Calculations on v_Nb⁰ in NbWAl₆ (space group P4/mmm, #123) (32 atoms per supercell) with DFT-r2SCAN yield a density of states within about 0.4 eV of the Fermi energy of 0.341 states/eV per atom.

With DFT-PBEsol, we obtain for PdNiSi2 (space group Pmn21) a density of states within about 0.4 eV of the Fermi energy of 0.288 states/eV per atom.

With DFT-PBEsol, we obtain for Ti_In⁰ in Ti₂InC MAX phase (32 atoms per supercell) a density of states within about 0.4 eV of the Fermi energy of 0.535 states/eV per atom.

Calculations on Fe₂CoPt₂Mn₂Ni (space group C2/m, #12) with DFT-PBE yield a density of states within about 0.4 eV of the Fermi energy of 1.119 states/eV per atom, a spin polarization ratio near the Fermi energy of -27.44 %, a highest spin moment of any atom of 3.303 μ_B and a mixing enthalpy with respect to C2/m Fe₂CoPt₂Ni₃ and C2/m Fe₂CoPt₂Mn₃ of -14.12 meV atom⁻¹.

Calculations on HfMn₂ (space group P6₃/mmc, #194) with DFT-PBEsol yield a density of states within about 0.4 eV of the Fermi energy of 1.242 states/eV per atom, a spin polarization ratio near the Fermi energy of 11.21 % and a highest spin moment of any atom of 0.645 μ_B.

Calculations on Ge substituting for P (4-fold site) in AlB2P2As (space group Cm) (under +3% of biaxial strain in the (10-10) plane (on the ordered crystal's own axes), 1 in 8) with DFT-r2SCAN yield a density of states within about 0.4 eV of the Fermi energy of 0.152 states/eV per atom.

With DFT (LDA), we obtain for TaWO₄ (space group P-6m2, #187) (remark: doubtful) a density of states within about 0.4 eV of the Fermi energy of 0.341 states/eV per atom.

With LDA (VWN), we obtain for PdCoSi₄ (space group P4/mmm, #123) a density of states within about 0.4 eV of the Fermi energy of 0.230 states/eV per atom.